Computed values

According to HSEsol, Ta<sub>2</sub>Ni<sub>4</sub>AlGe<sub>5</sub> (I4/mmm) (remark: doubtful: the cell and its end members may not have kept one structure) has a mixing energy relative to TaNi<sub>2</sub>Al<sub>3</sub> and TaNi<sub>2</sub>Ge<sub>3</sub> in the P4/mmm structure of -38.06 meV/atom.